Rh(C<sub>2</sub>H<sub>4</sub>)<sub>2</sub>(acac) adsorbate on Rh(111) in the presence of 10.2 pre-adsorbed Si atoms per nm², 1.57 nm² cell, acac: acetylacetonate
functional: rev-vdW-DF2
remark: this method missed its lab check on clean surfaces; the surface itself rearranges; a bond is so stretched that an adsorbate may be little more than its pieces; an adsorbed state may be short-lived
E<sub>ads</sub> (negative if bound): -3.68 eV

clean Cu(100) surface after uptake of 11.8 S atoms/nm², in-plane supercell area: 1.01 nm2
functional: r2SCAN+rVV10
remark: a rebuilt layer, which a real surface needn't reach; from a provisional projection
ICOHP prior to modification, averaged over the intact Cu–Cu back bonds of a lifted surface Cu that ends up bound to 2 added S: -1.09 eV
mean ICOHP of unbroken backbonds to Cu after surface modification (lifted surface Cu bound to 2 of the added S atoms): -0.62 eV

bare MgO(100) surface, Cl atom (in Cl3Ti; bonded to Ti; Cl-Ti 2.27 Å) of the adsorbed product of the step TiCl4 → TiCl3* + Cl*, at a coverage of 0.71/nm²
functional: r2SCAN ΔSCF on r2SCAN+rVV10 geometries
remark: not checked against measurements; the product may have lower forms
Cl 2p3/2 core-electron binding energy shift (ΔCEBE) relative to Cl bound to Ti in an isolated TiCl<sub>4</sub> molecule: -3.30 eV
Cl 2p3/2 BE shift, initial-state part (reference: Cl bonded to Ti in gas-phase TiCl<sub>4</sub>): -2.33 eV
electronic relaxation part of the chlorine 2p3/2 XPS shift, referenced to Cl attached to Ti in TiCl<sub>4</sub> vapour: -0.97 eV

amorphous indium gallium zinc oxide with an atomic ratio of In:Ga:Zn = 1:4:1, O atom (bonded to 3 Ga and 1 Zn; 3.76 Å from the defect) at interstitial H (charge -1; as H on metal; nearest metals Zn at 1.8 Å, In at 1.9 Å, Ga at 2.9 Å, Zn at 2.9 Å and In at 3.1 Å)
functional: r2SCAN
remark: such values missed their lab check; a learned potential made the glass; usually not the lowest form at this charge
¹⁷O quadrupolar coupling constant C_Q: 2.40 MHz
EFG tensor asymmetry: 0.84

bare RuAl(110), surface Ru atom (bonded to H, 6 Al and 4 Ru; level with the adsorbate-free surface's top heavy atom) beside intact adsorbed dicobalt hexacarbonyl tert-butylacetylene, coverage 1.00 per nm²
functional: RPBE ΔSCF on r2SCAN+rVV10 geometries
remark: its lab check passed, but had no case like this; partly dissociated, with a bond stretched by over 18%; at best metastable, as a reacted form is lower
Ru 3d5/2 core-level shift with respect to the substrate line: -0.10 eV

fluorinated anatase TiO<sub>2</sub>(001) with 4.7 terminal F per nm², etch step *TiF + HCl(g) → *TiF-Cl + H (on 1 O) (HCl splitting its H-Cl bond), in-plane supercell area: 1.28 nm2
functional: rev-vdW-DF2//r2SCAN+rVV10
remark: not checked against measurements
initial-state adsorption energy E<sub>ads</sub> (negative values indicate binding): -0.32 eV
energy change from the separated reactants to the product: -0.59 eV

diamond cubic Si, interstitial Cl atom paired with a substitutional As dopant (Cl<sub>i</sub>–As<sub>Si</sub>), spin magnetic moments of 1 and 0 μB in charge states +1 and 0, respectively, metastable in charge state +1
functional: r2SCAN
remark: it has rearranged away from the named sites; one charge is never the lowest (negative U); one charge would lose its carrier to a band; this method missed its lab check
E(0/+1) - E<sub>VBM</sub>: -0.02 eV
E<sub>CBM</sub> - E(0/+1): 0.79 eV

a-CaMgSi<sub>2</sub>O<sub>6</sub>, reaction Ca-O + HF → Ca-F + H-O of one molecule with one Ca-O bond, at one 2.45 Å bond picked for a low product, with the attacked Ca bonded to 5 O, and the leaving O to 1 Si, 1 Mg and 1 Ca at angles of 98° and 137° to the bond, in the product
functional: r2SCAN+rVV10
remark: a learned potential made the glass; other bonds change too; the molecule falls apart with no barrier
Ca(attacked)–O(leaving) distance: 3.32 angstrom
Ca–F distance (attacked atom to the molecule's F): 2.22 angstrom
distance d(F–H) between the molecule's F and the H being transferred: 2.90 angstrom
distance d(O–H) between the leaving and transferred atoms: 0.98 angstrom

zircon-type HfSiO<sub>4</sub>, O vacancy defect paired with a substitutional Al impurity at the Si site (VO–AlSi), charge +1, Cs symmetry, atom: the defect's Al, with 4 O as neighbours
functional: r2SCAN
highest single-atom vibrational wavenumber with all other atoms frozen: 694 cm⁻¹
ν̃_E (intermediate-stiffness axis, all other atoms fixed): 522 cm⁻¹
Einstein wavenumber along the softest principal axis (all other atoms fixed): 341 cm⁻¹

freestanding (0001)-oriented film of wurtzite ZnO (P63mc, 10 cation layers thick), (2×2) surface cell, OH⁻ on the positive face and H⁺ on the negative face, 2 of each added per 36 Å²
functional: r2SCAN+rVV10
remark: not checked against measurements
interlayer relaxation between cation layers 1 and 2 relative to the bulk (numbered from the positive polar surface): 0.9 %
interlayer relaxation between cation layers 2 and 3 relative to the bulk (numbered from the positive polar surface): 0.0 %
interlayer relaxation between cation layers 3 and 4 relative to the bulk (numbered from the positive polar surface): 0.2 %
interlayer relaxation between cation layers 4 and 5 relative to the bulk (numbered from the positive polar surface): 0.2 %
interlayer relaxation between cation layers 5 and 6 relative to the bulk (numbered from the positive polar surface): 0.3 %
interlayer relaxation between cation layers 6 and 7 relative to the bulk (numbered from the positive polar surface): 0.2 %

amorphous indium gallium zinc oxide with an atomic ratio of In:Ga:Zn = 2:1:3, Ga atom (neighbours O at 1.84, 1.87 and 1.88 Å; H at 1.55 Å; nearest metal Zn at 3.04 Å; 1.55 Å from the defect) at interstitial H (charge -1; as H on metal; nearest metals Ga at 1.6 Å, Zn at 1.9 Å, Zn at 3.1 Å, In at 3.2 Å and In at 3.3 Å)
functional: LAK ΔSCF on r2SCAN geometries
remark: not checked against measurements; a learned potential made the glass; usually not the lowest form at this charge; includes a lasting rearrangement of the glass; without the cell's charged background, about 0.2 eV higher per unit of positive charge
ΔE<sub>B</sub>(Ga 2p) with respect to the pristine-film Ga average: -0.24 eV

the aqueous cleavage of the Al-O bond of AlF2(H2O)-OAl(OH)2(H2O) (a cluster model of Al2O3) by OH⁻, 3 further explicit waters, etchant at 1 mol/L, hydrolysis
functional: ωB97M-V/C-PCM//B3LYP-D4
remark: this method missed its lab check; the change with temperature is unreliable; the metal has fewer neighbors than in many solids, so may react far more easily than its film; the metal may hold too few waters; ωB97M-V's barriers on metals are below measured ones; forms with a further bridge, which can be much lower, were left out
log₁₀(k<sub>TST</sub>/s⁻¹) per bond (80 °C, [etchant] = 1 M): 10.6

alpha-Al<sub>2</sub>O<sub>3</sub>, substitutional Hf impurity at the Al site paired with a substitutional Ga impurity at the Al site (HfAl–GaAl), charge 0, spin 1/2, about C3 symmetry, nucleus: O with 4 Al at 1.86 to 1.99 Å, 4.95 Å from the atom with the most spin, mean of 3 alike
functional: PBEsol on HSE06 geometries
remark: this charge is never the stable one
isotropic part of the ¹⁷O hyperfine tensor: -5.07 MHz
A<sub>dip</sub>(¹⁷O) (A∥ = A<sub>iso</sub> + 2A_dip): -0.79 MHz
quadrupolar coupling constant χ of oxygen-17: 2.92 MHz
net spin within the atom's Voronoi cell: 0.005 electrons

beta-Ga2O3 (space group C2/m), Li on Ga's site next to interstitial H, on the Ga site with 4 O neighbours at a mean 1.84 Å, net spin 2 μB at charge +1 and 1 μB at charge 0
functional: HSE06 + one-dimensional multiphonon theory
remark: the carrier changes its orbital on the way; the host also self-traps holes; such values missed their lab check badly, and real capture can be far faster
direct multiphonon hole capture cross-section at room temperature, charge state 0: 3.8e-15 cm²
direct multiphonon hole capture cross-section at 150 K, charge state 0: 6e-15 cm²
direct multiphonon hole capture cross-section at 450 K, charge state 0: 2.7e-15 cm²
nonradiative hole capture coefficient at room temperature, direct multiphonon emission, for a centre initially in charge state 0: 2.3e-08 cm³/s
apparent activation energy E<sub>σ</sub> for hole capture at charge 0, from the cross-section near 300 K: -0.02 eV

monoclinic HfO2 (space group P21/c), Ca on Hf's site next to Ta on Hf's site, in its lowest form at each charge
functional: HSE06
remark: not checked against measurements
lowest principal elastic dipole moment at charge -1 and E<sub>F</sub> = E<sub>v</sub> (positive sign: defect expands the lattice): 1.8 eV
P<sub>2</sub> (principal elastic dipole components ordered P<sub>1</sub> ≤ P<sub>2</sub> ≤ P<sub>3</sub>, positive = expansive), q = -1, E<sub>F</sub> = E<sub>VBM</sub>: 4.3 eV
highest principal component of the elastic dipole tensor, P<sub>max</sub> (charge state -1, Fermi level at the valence band maximum, positive for expansion of the host): 9.4 eV

dicobalt hexacarbonyl tert-butylacetylene adsorbed on bare InP(110), associative (non-dissociative) adsorption at 0.68 nm⁻²
functional: r2SCAN+rVV10
remark: this method missed its lab check
adsorption energy E<sub>ads</sub> (negative = exothermic): -0.92 eV

hexagonal Ru (space group P6<sub>3</sub>/mmc), Ti_Ru + B_i defect complex, 96-site supercell, pair separation 4.51 Å, 1 common host neighbor, B coordinated by 6 Ru
functional: r2SCAN
change in total relaxation volume on association of the two defects: -0.2 Å³
maximum displacement d<sub>max</sub> of the host atoms: 0.14 angstrom
q<sub>Bader</sub>(Ti): 1.42 e
shortest titanium-ruthenium distance: 2.56 angstrom
Ti off-site displacement: 0.05 angstrom
q<sub>Bader</sub>(B): -0.02 e

(101)-oriented alpha-cristobalite SiO<sub>2</sub> with 4.9 Q3 Si-OH surface sites per nm², band of the O-H stretch of weakly hydrogen-bonded OH bonded to Si (the higher in wavenumber of 2 such; 2 modes per cell) at the reacting site before the step O-H* + Si(nPr)(OMe)3 → O-Si(OMe)3* + C3H8, slab model with a cell area of 1.6 nm²
functional: rev-vdW-DF2
average length of the bonds undergoing the stretching vibration: 0.976 angstrom

Zn<sub>2</sub>SnO<sub>4</sub> (P<sub>4122</sub>) with 6.25% Ti substitution for Zn (1.5×10²¹ cm⁻³), charge-neutral periodic doping, site bonded to 6 oxygen atoms, cell fixed to the undoped r2SCAN lattice, dopant site symmetry 2, no spin-orbit interaction
functional: LAK on r2SCAN geometries
remark: not checked against measurements
Fermi energy measured from the bottom of the conduction band for rigid filling of the undoped host bands with as many electrons: 1.361 eV
DOS at the Fermi level in the rigid-band approximation (undoped host, same electron density): 2.2e+21 per eV per cm³

a regular Ge-Ge bond near the interface of GeO2 on Ge(001) (model 2), 0.0 Å into the Ge from interface 1, total charge +1, reaction: Ge-H-Ge → Ge-Ge + H on a nearby anion
functional: r2SCAN + harmonic transition-state theory
remark: one path at one site in one model; only H's modes are counted; no tunnelling; not checked against measurements
ratio of forward rate constants for H and D, k<sub>f</sub>(H)/k<sub>f</sub>(D), at 125 °C: 1.9
ratio of forward rate constants for H and D, k<sub>f</sub>(H)/k<sub>f</sub>(D), at 400 °C: 1.6

C on Si's site near the interface of SiO2 on Si0.75Ge0.25(001) strained to Si, distance from interface 1 into the Si<sub>0.75</sub>Ge<sub>0.25</sub>: 3.5 Å
functional: TASK
remark: one site in one model; shallow levels aren't counted
charge state with the lowest formation energy at every Fermi level in the Si<sub>0.75</sub>Ge<sub>0.25</sub> gap: 0.00 e

H<sub>3</sub>PO<sub>4</sub> attack on the phosphosilicate glass (PSG) model cluster SiF<sub>3</sub>-OPO(OH)<sub>2</sub> in water with rupture of the Si–O bond, with 3 extra explicit water molecules and 1 M etchant, via an associative route
functional: ωB97M-V/SMD//B3LYP-D4
remark: this method missed its lab check
Δ‡G at 25 °C (greatest increase from the reactants or any preceding local minimum, counting those off the path): 46.5 kJ/mol
log₁₀(k<sub>TST</sub>/s⁻¹) per bond (25 °C, [etchant] = 1 M): 4.6

a-Na<sub>2</sub>Si<sub>2</sub>O<sub>5</sub>, reaction Na-O + H2 → Na-H + H-O of one molecule with one Na-O bond, at one 2.34 Å bond picked for a low transition state and for a low product, with the attacked Na bonded to 4 O, and the leaving O to 1 Si and 3 Na at angles of 101°, 104° and 135° to the bond
functional: r2SCAN+rVV10
remark: this method missed its lab check on reaction energies; a learned potential made the glass; other bonds change too; the search is unsure in glasses with a metal; the attacked bond doesn't fully break
Gibbs free energy of reaction at 25 °C with each gas at 1 bar: 1.00 eV
Gibbs free energy of reaction at 400 °C with each gas at 1 bar: 1.50 eV
Gibbs free energy of reaction at 900 °C with each gas at 1 bar: 2.16 eV

HfO2/SiO2 on Si0.75Ge0.25(001) strained to Si, Si atom (bonded to 2 O at 1.59 to 1.62 Å, 1 Ge at 2.37 Å and 1 Si at 2.37 Å; bonded to the added O; 0.4 Å into the Si0.75Ge0.25 from the Si0.75Ge0.25/SiO2 interface at the channel's upper face) at a Si dangling bond (backed by one Ge, one O and one Si) with added O (charge -1; 0.3 Å into the amorphous SiO2 from the Si0.75Ge0.25/SiO2 interface at the channel's upper face) in a stack
functional: PBEsol ΔSCF on HSE06 geometries
remark: atoms' shifts narrowly missed their lab check; one small model of the interface; the alloy is an ordered stand-in; the frozen core made Si's shifts 12% too large in test molecules
ΔBE (Si 2p, same atom, with defect minus without): 0.21 eV
ΔE<sub>B</sub>^initial(Si 2p) vs. the same atom without the defect: 0.09 eV
Si 2p ΔBE, final-state part (with defect minus without, same atom): 0.12 eV